Calculated properties

1. TiAgCu4 (F-43m), +1.5% shear strain between [001] and [110]: PET-OMat-S (machine-learned potential) (remark: without LO-TO splitting) highest optical phonon frequency at Γ 350 cm⁻¹